First-principles data

Task: estimate the LAK on r²SCAN geometries result for an O atom (bonded to 1 In, 1 Ga and 1 Zn at 1.82 to 2.10 Å) in amorphous InGaZnO4 of low density (5.53 g/cm³) (defect-free, quenched sample 6) (remark: such values missed their lab check; a learned potential made the glass).
Answer: C_Q (e²qQ/h) of ¹⁷O 4.80 MHz